{"compound": "Ba2N", "space_group": "#166", "system": "(11-20) facet, 11.8 Å film", "method": "MACE-MPA-0 (machine-learned potential)", "surface energy γ [J m⁻²]": 0.21}